First-principles data

[r2SCAN+rVV10] Rb4Pd3Ni3S8 in C2, -1% biaxial strain in the (001) plane: calculated band gap = 1.13 eV
[WC] ordered Si0.5Ge0.5 in P6_3/mmc, no. 194: volume = 18.1 Å³/atom
[optB86b-vdW] TiTaC2 in P4/mmm, no. 123: volume = 10.6 Å³/atom
[SevenNet-0 (machine-learned potential)] CoNi7Ge4Si4 in Pm, no. 6: lowest optical phonon at the zone centre (negative if imaginary) = 61.11 cm⁻¹